{"compound": "AlN(10-10), with one NH2 on each top Al and one H on each top N, after replacing 1.1 NH2 per nm² by Br", "system": "0.93 nm² cell", "method": "r2SCAN+rVV10", "remark": "from a provisional projection", "⟨ICOHP⟩ of Br–Al bonds, added Br bound to 1 Al [eV]": -5.98, "mean Br-Al bond order (ICOBI) for added Br bonded to 1 Al": 0.76}